Simulation summary

We ran TASK on the Si_C substitutional defect near the SiO2-on-4H-SiC polar-face interfaces (model 3) (3.0 Å into 4H-SiC from interface 2 (C face, (000-1), 4H-SiC/SiO2), site bonded to 4 Si) (remark: one site in one model; shallow levels aren't counted) and found that its favoured charge state with the Fermi energy at the 4H-SiC VBM is 1 e and its stable charge state for EF at the 4H-SiC conduction band minimum is 0.00 e.